* Cu8In(100) surface in I4/mmm, No. 139, 7.8 Å thick film: hybrid DFT (HSE06) (remark: doubtful) density of states within about 0.2 eV of the Fermi energy 0.225 states/eV per atom
* CoCuAl in P21/m, neutral Cu-on-Co antisite, 24-atom cell, from the pure elements: DFT (LDA) (remark: doubtful: it includes the strain energy of another functional's geometry) formation enthalpy -0.25 eV
* La4Zn3Bi8 in Fmm2, No. 42, neutral antisite La on the Zn sublattice (La_Zn) (site 1 of 2), 30-site supercell: vdW-DF3-opt2 computed HOMO-LUMO gap 0.000 eV
* Pb2HgS2I2 in C2/m, neutral Pb vacancy, 35-atom cell, from the pure elements: DFT (LDA) (remark: doubtful: it includes the strain energy of another functional's geometry) formation enthalpy 3.56 eV
* TiMn2O6(10-10) surface in P-31m, No. 162, 4.1 Å thick film: hybrid DFT (HSE06) (remark: not the ground state) net magnetic moment μ 0.67 Bohr magnetons per atom
* Y6Zn5Sn in C2/m, No. 12, Ni at the Zn position (Ni_Zn) (site 2 of 3), sublattice concentration 1/10: MACE-MPA-0 (machine-learned potential) substitution energy E_sub 0.06 eV
* Ag3CuIn8 in P422, No. 89, neutral Ag vacancy (V_Ag) (site 3 of 3), 24-site supercell: hybrid DFT (HSE06) density of states within about 0.4 eV of the Fermi energy 0.357 states/eV per atom
* Fe4PdNi5 in Pmmm, No. 47: BEEF-vdW density of states within about 0.4 eV of the Fermi energy 0.854 states/eV per atom, spin polarisation of the electronic states near the Fermi level -56.87 %, largest on-site spin moment 2.825 μB
* Hf4CuP in P4/mcc, No. 124, Pd at the Cu position (Pd_Cu), sublattice concentration 1/4: DFT (r2SCAN) cell length a 6.444 Å, lattice constant c 5.262 Å, avg. dopant–NN distance (10 neighbors) 2.772 Å, volume change per atom 0.808 %
* RuPdGa2(110) surface in Fm-3m, No. 225, 6.4 Å thick film: r2SCAN+SOC (remark: doubtful: it includes the strain energy of another functional's geometry) surface energy per unit area 1.31 J m-2
* Co4Zn in I4/m, (101) surface, 8.9 Å film: HISS (remark: doubtful: it includes the strain energy of another functional's geometry) surface energy per unit area 1.45 J m-2
* Ba3Au(110) surface in Cmcm, No. 63, 4.2 Å thick film: DFT (r2SCAN) (remark: doubtful) density of states within about 0.2 eV of the Fermi energy 1.310 states/eV per atom
* YLu3S4Te2 in C2, No. 5: hybrid DFT (HSE06) computed band gap E_g 2.50 eV
* body-centered cubic V(111) surface, 3.4 Å thick film: DFT-PBEsol density of states within about 0.2 eV of the Fermi energy 1.293 states/eV per atom
* BaMgO2(001) surface in Pnma, No. 62, 12.0 Å thick film: TM valence band maximum below the vacuum level 4.86 eV
* Ni5Al3 in Cmmm, Cu substituting for Al (next to 4 Al and 8 Ni), 1 in 12: PET-OMat-S (machine-learned potential) substitution energy E_sub 1.17 eV